First-principles data

Within PET-MAD-S 1.6+D3(BJ) (machine-learned potential), rhombohedral TiSiC2 in R3m (+2% biaxial strain in the (0001) plane, other dimensions held) (remark: without LO-TO splitting) is found to have a highest-frequency Γ mode without LO–TO splitting of 763 cm-1. Within DFT-PBE, C15 ZrMo2 in Fd-3m (+2.4% biaxial strain in the (001) plane, other dimensions held) is found to have a computed VBM–CBM gap of 0.00 eV. Experiment gives unstrained ZrMo2 (Laves, Fd-3m) a band gap of 0 eV (a metal, no gap).